First-principles data

compound  symmetry  theory  G [GPa]  modulus of elasticity [GPa]  experiment
H5Na2Ni  P4/nmm  DFT-r2SCAN  15  38  -
Al3Fe4Si  I4/mmm  DFT-r2SCAN  78  187  -
Cs2Pt3S4  Fmmm  DFT-r2SCAN  11  28  -
Fe2Pt  I4/mmm  DFT-r2SCAN  33  95  -
Na2NbH6  P-62m  DFT-r2SCAN  24  62  -
Hf3Se4  Cmmm  DFT-r2SCAN  42  110  -
SeSi  Cmc21  r2SCAN+rVV10  21  51  -
AsCsMg  P4/nmm  r2SCAN+rVV10  19  46  -
Zn8Te7S  F-43m  r2SCAN+rVV10  26  67  -
NaO4ScZr  Pmc21  DFT-r2SCAN  70  176  -
KScTe2  R-3m  DFT-r2SCAN  21  52  -
Nb7V  I4/mmm  DFT-r2SCAN  32  89  -
KCuNb3O9  Pnc2  r2SCAN+U  77  195  -
Co2Ga5Nd  Immm  DFT-r2SCAN  48  125  -
Ta2MoOs  F-43m  DFT-r2SCAN  117  307  -
MnSn  P4/nmm  DFT-r2SCAN  33  82  -
NaCu3Ni4O12  Im-3  DFT-r2SCAN  91  239  -
α-N4Si3  -  r2SCAN+rVV10  144  360  Young's modulus = 320 GPa (α, ceramic); N4Si3 (β, P63/m): shear modulus = 120 GPa (ceramic, sintered with 2 wt% Al2O3 and 6 wt% Y2O3, over 99.5% dense)
gamma-H2Mg  Pbcn  DFT-r2SCAN  36  88  -
Na3InCl6  P-31c  r2SCAN+rVV10  9  24  -
ordered CdTe0.25Se0.25S0.5  I-42m  r2SCAN+rVV10  15  40  -
As3Co2Mn3Ru  Amm2  DFT-r2SCAN  57  149  -
BiSbTeSe2  R3m  r2SCAN+rVV10  21  51  -
Ba2CeMnO5  Pnma  r2SCAN+U  40  106  -
Se6Sn5  C2/m  r2SCAN+rVV10  19  48  -
Mn2Sn3O8  P63mc  DFT-r2SCAN  48  129  -
RaCd2P2  P-3m1  r2SCAN+rVV10  34  85  -
Ba2Cl2Te  P-3m1  DFT-r2SCAN  14  38  -
Cu2MgSnTe4  I-42m  DFT-PBEsol  18  48  -
Fe5Co6Si  Immm  DFT-r2SCAN  120  300  -
Ruddlesden-Popper Ba2ZrO4  I4/mmm  DFT-r2SCAN  59  152  -
CsH3Li2O3  Cmcm  DFT-r2SCAN  10  27  -